| Formula | Space group | Method | Result |
|---|---|---|---|
| KBi(C2O4)2·5H2O | Fdd2 | r2SCAN+rVV10 | average Bader volume of K 19.8 Å3; average Bader volume of Bi 16.4 Å3; average Bader volume of H 2.0 Å3; average Bader volume of C 4.8 Å3; average Bader volume of O 17.1 Å3 |
| Zr2Al | Cmcm | r2SCAN meta-GGA | shortest Zr–Al bond length 2.98 Å |
| TiRu6Ga5 | Cmmm | r2SCAN meta-GGA | mean Bader effective charge QB of Ti 1.50 e; mean Bader effective charge QB of Ru -0.65 e; mean Bader effective charge QB of Ga 0.48 e |
| CaRh2Cu4 | I4/mmm | r2SCAN meta-GGA | principal EFG component Vzz at the Cu site -4.35 ×10²¹ V/m²; asymmetry parameter η of the Cu EFG tensor 0.78; abs(CQ) for Cu 23.1 MHz; highest ν_NQR(Cu) 12.7 MHz |